La₃SnO₆ (R-3); HSE06; Young's modulus in HSE06 110 GPa; shear modulus in HSE06 41 GPa; bulk modulus 117.3 GPa
MgVO3 (Cmcm); HSE06; Young's modulus in HSE06 106 GPa; shear modulus 39 GPa; bulk modulus 121 GPa; shear modulus of the softest plane and direction 21.3 GPa
Ni₄TiGeO₈ (R3m); HSE06; Young's modulus in HSE06 160 GPa; shear modulus in HSE06 59 GPa; bulk modulus in HSE06 179 GPa; acoustic impedance 37.88 MRayl
Nd₅Co₂O₁₂ (C2/m); HSE06; Young's modulus in HSE06 180 GPa; shear modulus in HSE06 69 GPa; bulk modulus in HSE06 153 GPa; Young's modulus over density 27.5 GPa cm³/g
Ga₂SiTe (I-42d); HSE06; Young's modulus in HSE06 87 GPa; shear modulus 35.1 GPa; bulk modulus in HSE06 56 GPa; polycrystalline Poisson's ratio 0.242
PrAsTe (Pnma); HSE06; Young's modulus in HSE06 104 GPa; shear modulus 42.2 GPa; bulk modulus in HSE06 65 GPa; polycrystalline Poisson's ratio 0.233
PbTi₃O₇ (P2₁/m); HSE06; Young's modulus in HSE06 190 GPa; shear modulus 74 GPa; bulk modulus in HSE06 149 GPa; polycrystalline Poisson's ratio 0.287
AgBi₅S₈ (C2/m); HSE06; Young's modulus in HSE06 44 GPa; shear modulus 17 GPa; bulk modulus 36 GPa; shear modulus of the softest plane and direction 7.6 GPa; least Poisson's ratio over all directions -0.071
SmCrTeO₆ (P-31c); HSE06; Young's modulus in HSE06 198 GPa; shear modulus in HSE06 77 GPa; bulk modulus 159.7 GPa
In₂GeTe (I-42d); HSE06; Young's modulus in HSE06 55 GPa; shear modulus in HSE06 21 GPa; bulk modulus 42.8 GPa
Ba₃Ta₂O₈ (R-3m); HSE06; Young's modulus in HSE06 66 GPa; shear modulus 24 GPa; bulk modulus 71.1 GPa; shear modulus of the softest plane and direction 17.0 GPa
ScVO3 (Ibca); HSE06; Young's modulus in HSE06 236 GPa; shear modulus 90.5 GPa; bulk modulus in HSE06 198 GPa; polycrystalline Poisson's ratio 0.302
magnesiochromite (MgCr₂O₄); HSE06; Young's modulus in HSE06 214 GPa; shear modulus in HSE06 82 GPa; bulk modulus 191.2 GPa; vs lab value: bulk modulus = 189 GPa (spinel)
Magnéli phase V₇O₁₃; HSE06; Young's modulus in HSE06 254 GPa; shear modulus in HSE06 99 GPa; bulk modulus 194.3 GPa
Ba2PbO3 (P21/c); HSE06; Young's modulus in HSE06 60 GPa; shear modulus in HSE06 23 GPa; bulk modulus 47.9 GPa
Gd₃YO₆ (R-3); HSE06; Young's modulus in HSE06 160 GPa; shear modulus in HSE06 61 GPa; bulk modulus in HSE06 142 GPa; Young's modulus over density 22.9 GPa cm³/g
Sr5Mn5O13 (P4/m); HSE06; Young's modulus in HSE06 217 GPa; shear modulus in HSE06 88 GPa; bulk modulus 135.2 GPa
tetragonal AgInS₂; HSE06; Young's modulus in HSE06 46 GPa; shear modulus 17 GPa; bulk modulus 56 GPa; shear modulus of the softest plane and direction 9.7 GPa; share of the volume's shrinking that falls along the least compressible direction 33.0 %; vs lab value: bulk modulus = 54.1 GPa (chalcopyrite)
Zn₂Cr₃O₈ (P6₃mc); HSE06; Young's modulus in HSE06 179 GPa; shear modulus 68 GPa; bulk modulus 170 GPa; longitudinal sound speed 7.14 km/s
Na₂NiSn₃O₈ (R3m); HSE06; Young's modulus in HSE06 81 GPa; shear modulus 30 GPa; bulk modulus 76 GPa; longitudinal sound speed 4.846 km/s
ScAsO3 (Pnma); HSE06; Young's modulus in HSE06 184 GPa; shear modulus in HSE06 72 GPa; bulk modulus in HSE06 135 GPa; Young's modulus over density 39.3 GPa cm³/g
FeTi2O5 (Cmcm); HSE06; Young's modulus in HSE06 182 GPa; shear modulus in HSE06 68 GPa; bulk modulus 189.6 GPa
Ca₄OCl₆ (P6₃mc); HSE06; Young's modulus in HSE06 44 GPa; shear modulus in HSE06 17 GPa; bulk modulus in HSE06 41 GPa; Young's modulus over density 16.9 GPa cm³/g
Ba₃Y₂Cu₂PtO₁₀ (C2/m); HSE06; Young's modulus in HSE06 143 GPa; shear modulus 55.3 GPa; bulk modulus in HSE06 115 GPa